Calculated properties

We ran HSE06 on a lithium dopant on a zinc site (Li$_{Zn}$) in FeZn$_{2}$Al$_{6}$ (P31m, No. 157) (1 in 12) and found that its density of states within about 0.4 eV of the Fermi level is 0.316 states/eV per atom.

When BaPd$_{4}$Bi$_{2}$ (P4$_{2}$/mnm, No. 136) is calculated with r2SCAN, the density of states within about 0.4 eV of the Fermi level is 0.529 states/eV per atom.

When a neutral bismuth vacancy (V$_{Bi}$) in EuBi$_{2}$O$_{4}$Br (P4/mmm, No. 123) (32-atom cell) is calculated with HSE06, the density of states within about 0.4 eV of the Fermi level is 0.207 states/eV per atom, the spin polarisation near the Fermi level is 49.37 %, the net spin moment of the cell is 21.05 μB and the largest spin moment on one atom is 5.946 μB.

When AcMnOTe$_{2}$ (C2/m, No. 12) is calculated with r2SCAN (remark: not the ground state), the density of states within about 0.4 eV of the Fermi level is 0.255 states/eV per atom, the spin polarisation near the Fermi level is 70.51 % and the largest spin moment on one atom is 4.090 μB.

We ran r²SCAN+rVV10 on a copper dopant on a cobalt site (Cu$_{Co}$) (next to 8 Co and 4 Nb) in TaNbCo$_{5}$Ni (P4/mmm, No. 123) (1 in 20) and found that its density of states within about 0.4 eV of the Fermi level is 0.418 states/eV per atom, its spin polarisation near the Fermi level is -61.06 %, its net spin moment of the cell is 8.795 μB and its largest spin moment on one atom is 0.840 μB.

When a nickel dopant on a manganese site (Ni$_{Mn}$) in CaMn$_{4}$Al$_{8}$ (I4/mmm, No. 139) (25% Ni) is calculated with PBEsol, the density of states within about 0.4 eV of the Fermi level is 0.712 states/eV per atom, the spin polarisation near the Fermi level is -19.37 %, the net spin moment of the cell is 6.097 μB and the largest spin moment on one atom is 2.126 μB.

When Ba substituting for Ca in SrCaN4 (C2) (25% Ba) is calculated with M11-L, the density of states within about 0.4 eV of the Fermi level is 0.502 states/eV per atom.

When Au$_{4}$In$_{10}$Bi (P$\bar{1}$, No. 2) is calculated with TASK, the density of states within about 0.4 eV of the Fermi level is 0.315 states/eV per atom.

When W4GeSi7 (P4mm) is calculated with SOGGA, the density of states within about 0.4 eV of the Fermi level is 0.145 states/eV per atom.

When CuPd$_{7}$Ag$_{10}$ (P$\bar{1}$, No. 2) (close pair) is calculated with HSE06, the density of states within about 0.4 eV of the Fermi level is 0.223 states/eV per atom.

We ran optPBE-vdW on a neutral copper vacancy (V$_{Cu}$) (next to 5 Al and 3 Ni) in Pt$_{2}$NiCu$_{2}$Al$_{7}$ (Cm, No. 8) (36-atom cell) and found that its density of states within about 0.4 eV of the Fermi level is 0.432 states/eV per atom.

We ran MS1 on a lithium dopant on an indium site (Li$_{In}$) in rock-salt InSe (1 in 16) and found that its density of states within about 0.4 eV of the Fermi level is 0.383 states/eV per atom.

We ran r2SCAN on a neutral C vacancy (site 1 of 3) in Ti5Nb3C4 (Cm) (24-atom cell) and found that its density of states within about 0.4 eV of the Fermi level is 0.654 states/eV per atom.

When 1T-HfTe$_{2}$ (P$\bar{3}$m1, No. 164) is calculated with rVV10, the density of states within about 0.4 eV of the Fermi level is 0.284 states/eV per atom.

When Ti$_{7}$MoC$_{4}$ (R3m, No. 160) is calculated with HSE06, the density of states within about 0.4 eV of the Fermi level is 0.447 states/eV per atom.

We ran r2SCAN on a sulfur dopant on an oxygen site (S$_{O}$) in CuAl$_{2}$O$_{4}$ (Fd$\bar{3}$m, No. 227) (1 in 16) and found that its density of states within about 0.4 eV of the Fermi level is 0.338 states/eV per atom, its spin polarisation near the Fermi level is -57.14 %, its net spin moment of the cell is 3.092 μB and its largest spin moment on one atom is 0.641 μB.

When La$_{2}$Ni$_{4}$GaSi$_{3}$ (P$\bar{4}$m2, No. 115) is calculated with TM, the density of states within about 0.4 eV of the Fermi level is 0.711 states/eV per atom.

When V3S4 (P63/m) is calculated with rMS-RPBEl, the density of states within about 0.4 eV of the Fermi level is 0.504 states/eV per atom.

When a neutral phosphorus-on-rhodium antisite (P$_{Rh}$) in skutterudite RhP$_{3}$ (32-atom cell) is calculated with r²SCAN+SOC, the density of states within about 0.4 eV of the Fermi level is 0.160 states/eV per atom.

When a neutral nickel-on-aluminum antisite (Ni$_{Al}$) (site 3 of 3) in Sc$_{2}$NiAl$_{8}$ (P4/mmm, No. 123) (44-atom cell) is calculated with LDA, the density of states within about 0.4 eV of the Fermi level is 0.334 states/eV per atom.

We ran r²SCAN+rVV10 on a gallium dopant on a boron site (Ga$_{B}$) in Ta$_{2}$CrB$_{2}$ (P4/mbm, No. 127) (1 in 12) and found that its density of states within about 0.4 eV of the Fermi level is 0.273 states/eV per atom.

We ran HSE06 on Sn3Si5C3Ge5 (Pm) and found that its density of states within about 0.4 eV of the Fermi level is 0.053 states/eV per atom.

When VSnSe4 (P-1) is calculated with HSE06+D3(BJ), the density of states within about 0.4 eV of the Fermi level is 0.363 states/eV per atom, the spin polarisation near the Fermi level is 32.72 % and the largest spin moment on one atom is 1.815 μB.

We ran PBEsol on a mercury dopant on an aluminum site (Hg$_{Al}$) in Mg$_{6}$ZnAl (P$\bar{6}$m2, No. 187) (1 in 6) and found that its density of states within about 0.4 eV of the Fermi level is 0.367 states/eV per atom.